When a regular Al-O bond near the interface of Al2SiO5 on GaN(0001) (1.4 Å into the amorphous Al2SiO5 from interface 1, the Ga face, (0001), of GaN against Al2SiO5, total charge 0, reaction: Al-O + H2 → Al-H + H-O) is calculated with RPBE (remark: one path at one site in one model; the bonds that change differ from those named; not checked against measurements), the initial-state energy relative to the isolated neutral site and gas-phase H2 is 1.06 eV, the transition-state energy relative to the isolated neutral site and gas-phase H2 is 3.55 eV and the energy of the final state with respect to the neutral site plus free H2 is 3.05 eV.

When pyridine adsorbed on Si(100)-(2×1), with one Br on each dimer atom (coverage 0.85 per nm², intact) is calculated with HSE06-D3//r²SCAN+rVV10 (remark: not checked against measurements), the electronic adsorption energy ΔE_ads, exothermic negative is -0.39 eV.

When the (Ti_Hf–O_i) defect complex in ferroelectric orthorhombic hafnia (charge -1, spin 1/2, about C1 symmetry, nucleus: Hf with 8 O at 2.05 to 2.39 Å, 4.37 Å from the atom with the most spin) is calculated with r²SCAN on HSE06 geometries (remark: this charge is never the stable one; the electron may be partly the host's own), the Voronoi atomic spin population ρ is 0.012 electrons.

When an In atom (bonded to 6 O; 3.38 Å from the defect) at interstitial H (charge -1; as H on metal; nearest metals Zn at 1.6 Å, Zn at 1.9 Å, In at 2.2 Å, Zn at 3.0 Å and In at 3.4 Å) in In-Zn-O in the amorphous phase (In:Zn at. ratio 1:2) is calculated with HSE06 on r²SCAN geometries (remark: such values missed their lab check, which had only other elements; a learned potential made the glass; usually not the lowest form at this charge), the ¹¹⁵In NQCC (C_Q) is -215 MHz.